compound	space group	functional	remark	highest Γ-point phonon frequency [cm^-1]
Rb2PdCl3I	Amm2	GGA-PBEsol	without LO-TO splitting	327
In4Ca9	I4/m, tetragonal	PET-OMat-S (machine-learned potential)	without LO-TO splitting	177
AlPtTa	F-43m, cubic	EAM (force field)	without LO-TO splitting	197
Ag5MgCa	I-4m2, tetragonal	GGA-PBEsol	without LO-TO splitting	292
Sc2CF2	P-3m1, trigonal	PET-MAD-S 1.6+D3(BJ) (machine-learned potential)	without LO-TO splitting	679
W4NbTa	P-3m1, trigonal	GGA-PBEsol	without LO-TO splitting	263
Pb4MgS2Se3	R3m, rhombohedral	PET-OMat-S (machine-learned potential)	without LO-TO splitting	253
Co2MoTi3	P4/mmm, tetragonal	MACE-MPA-0 (machine-learned potential)	without LO-TO splitting	297
Ti2NbGe6	C222	PET-OMAD-S (machine-learned potential)	without LO-TO splitting	281
BiAu2BaSb	P4/nmm, tetragonal	DFT-LDA	without LO-TO splitting	183
NbHg2F6	P-31m, trigonal	GGA-PBEsol	without LO-TO splitting	657
GaNb4Sb2	I4/mcm, tetragonal	GGA-PBEsol	without LO-TO splitting	331
Cr4N	Fdd2, orthorhombic	GGA-PBEsol	without LO-TO splitting	718
La4ZnAl2	R-3m	GGA-PBEsol	without LO-TO splitting	229
Al3Fe4Ta	P4/mmm, tetragonal	PET-OMat-S (machine-learned potential)	without LO-TO splitting	355
Mg4Sr	I4/m, tetragonal	GGA-PBEsol	without LO-TO splitting	278
SnAu9	C2/m, monoclinic	GGA-PBEsol	without LO-TO splitting	138
AuAgIn	I4mm	MACE-MPA-0 (machine-learned potential)	without LO-TO splitting	135
NiSn2F6	P-3, trigonal	GGA-PBEsol	without LO-TO splitting	406
Al4Ni3Pt	I4/mmm, tetragonal	PET-OMat-S (machine-learned potential)	without LO-TO splitting	351
NbTi2Ge2	P4/mbm, tetragonal	GGA-PBEsol	without LO-TO splitting	332
MoWSSe3	Pm, monoclinic	PET-MAD-S 1.6+D3(BJ) (machine-learned potential)	without LO-TO splitting	399
AlGa2Mn3	Cmmm, orthorhombic	PET-OMat-S (machine-learned potential)	without LO-TO splitting	317
Al4NiCo2	R3m, rhombohedral	EAM (force field)	without LO-TO splitting	386